First-principles data

| Formula | Space group | Theory | Result |
|---|---|---|---|
| scandium rhodium silicide ScRh2Si | #63 | r²SCAN | density 7.77 g/cm³; E_compound − E_competing phases 43 meV per atom; cohesive energy per atom 5.92 eV per atom; DOS at the Fermi level 0.43 per eV per atom |
| yttrium hafnium boride YHf2B6 | #191 | GGA-PBEsol | density 9.10 g/cm³; E_compound − E_competing phases -6 meV per atom; DOS at the Fermi level 0.16 per eV per atom |